1. oxygen adsorbed on Nb(110) after dosing 30 L O₂ at 400 K: BEEF-vdW (VASP) differential E_ads(O) at final coverage -3.38 eV, ⟨E_ads(O)⟩ -4.12 eV